| Crystal | Symmetry | System | Method | Remark | Result |
|---|---|---|---|---|---|
| Ga2BiP | I-42d | substitutional Sn on the Bi site (Sn_Bi) | a hydrogen-like model (on r2SCAN's band mass) | a hydrogen-like estimate | acceptor ionization energy 0.01 eV; depth of the deepest CTL from the closest band edge 0.01 eV |
| Mg4Ag3Tl | P4/mmm | (001) surface plane | r²SCAN | - | surface energy per unit area 0.6 J m-2 |
| Hf3TiN | C2/m | (11-1) surface plane | r²SCAN | on (11−1), with the saddle 1.07 eV below the gas | DFT-r2SCAN reaction barrier for H2O dissociation starting from the free molecule and clean surface 0.00 eV |
| La3P2Se | P-3m1 | - | r²SCAN | - | bulk modulus K 74 GPa |
| HfGa | Pbcm | compare: structure | PBEsol against the same structure | - | E − E_ref (PBEsol, ref: lower-energy structure in the trial report) 12 meV atom⁻¹ |
| NaPd2Te3 | P-3m1 | - | r2SCAN+rVV10 | - | bulk modulus K 33 GPa |
| Pd2Zn | Pnma | - | r²SCAN | - | ΔEf -0.5 eV atom⁻¹ |
| Ca3Sc4O9 | R3 | - | r²SCAN | - | density ρ 3.57 g cm⁻³; ΔE vs. competing phases 81 meV atom⁻¹; cohesive energy (E_coh) 6.55 eV atom⁻¹ |
| HfNbC2 | R-3m | - | PBEsol | - | bulk modulus K 286 GPa |
| ScWB3 | Cmcm | (101) surface plane | r²SCAN | - | work function Φ 4.0 eV |
| GeSi3 | P-4m2 | interstitial Na | the study of a defect (r2SCAN, against HSE06's band edges) | - | formation energy of the defect with the Fermi level at mid-gap, under growth conditions that favour it 1.69 eV; energy to form the interstitial from its elemental reservoir at a mid-gap Fermi level 1.26 eV |
| Y2BiO | P4/nmm | - | r2SCAN+rVV10 | - | shear modulus 41 GPa; Young's modulus E 106 GPa |
| antiperovskite Fe3CuN | - | (100) surface plane | RPBE | - | RPBE adsorption energy of H -0.66 eV; RPBE adsorption energy of N 0.34 eV; RPBE adsorption energy of H relative to that of N -0.999 eV |
| Y16CuZn7S32 | P-43m | (110) surface | r²SCAN | - | surface energy per unit area 0.7 J m-2 |
| Fe3Rh4Si | I4/mmm | (112) surface plane | r²SCAN | - | work function Φ 4.3 eV |
| SnSbTe3 | R-3 | - | r2SCAN+rVV10 | - | ΔEf -0.1 eV atom⁻¹ |
| HfZr5N6 | C2/m | - | r²SCAN | 100% if the elements aren't told apart | surface area fraction of the dominant form on the equilibrium crystal shape 67 % |
| Hf2Ni2Pd | I4/mmm | - | r²SCAN | - | density ρ 12.38 g cm⁻³; ΔE vs. competing phases 68 meV atom⁻¹; cohesive energy (E_coh) 5.76 eV atom⁻¹; DOS at EF 0.45 per eV per atom |
| PbGeS2 | P21/m | - | r2SCAN+rVV10 | - | shear modulus 20 GPa; Young's modulus E 50 GPa |
| CdGeN2 | Pmc21 | (130) surface | r²SCAN | - | surface energy per unit area 1.3 J m-2 |
| PdAsSe | P213 | (100) surface plane | r²SCAN | - | r2SCAN-calculated oxygen adsorption energy ΔE_O 1.28 eV; adsorption energy of OH calculated with the r²SCAN functional 0.20 eV; atomic oxygen adsorption energy minus OH adsorption energy from the r²SCAN meta-GGA 1.08 eV |
| ScGa35Se36 | P3m1 | - | HSE06+D3 | - | calculated E_gap 1.6 eV |
| Nb6AlSn | Pm-3 | (211) surface plane | r²SCAN | - | surface energy per unit area 2.0 J m-2 |
| perovskite-type LuRh3B | - | (110) surface plane | r²SCAN | - | work function Φ 4.2 eV |
| Sr2AlGe3 | Pnma | - | PBEsol | - | density ρ 4.67 g cm⁻³; ΔE vs. competing phases 13 meV atom⁻¹; DOS at EF 0.27 per eV per atom |
| Sc2Sn2O7 | P21/m | (001) surface plane | r2SCAN+rVV10 | - | ionisation energy 7.2 eV |
| Nd7Ni5In6Ge3 | P-6 | - | r²SCAN | - | ΔEf -0.7 eV atom⁻¹ |
| CsNa2AuS2 | Pnnm | - | G0W0 with spin-orbit coupling | - | calculated E_gap 3.8 eV |
| ThP2S6 | P42/m | - | r²SCAN | - | density ρ 3.30 g cm⁻³; ΔE vs. competing phases -30 meV atom⁻¹; cohesive energy (E_coh) 4.37 eV atom⁻¹ |
| Hg7Cd8TaSe8S8 | P1 | - | HSE06 | - | calculated E_gap 0.0 eV |
| BaGaAlSe4 | P4/nbm | (310) surface plane | r2SCAN+rVV10 | - | surface energy per unit area 0.5 J m-2 |
| Sr3HfO5 | I4/mcm | - | r2SCANh | - | calculated minimum direct band gap 3.96 eV; density ρ 6.00 g cm⁻³ |